First-principles data

r2SCAN+D3(BJ)-ATM gives the (100) surface of InGa3Al2As6 [C2] (18.2 Å film) an electron affinity of 4.07 eV.
HSE12 gives the (100) surface plane of BaGeO3 [No. 19] (4.6 Å film) an electron affinity of 1.21 eV.
HSE06@PBE predicts that the (11-20) surface plane of HgZn2Te3 [No. 156] (6.6 Å film) has an electron affinity of 3.54 eV.
GGA-PBEsol predicts that the (110) surface of Sc2InAlN4 [P4mm] (4.5 Å film) has an electron affinity of 2.55 eV.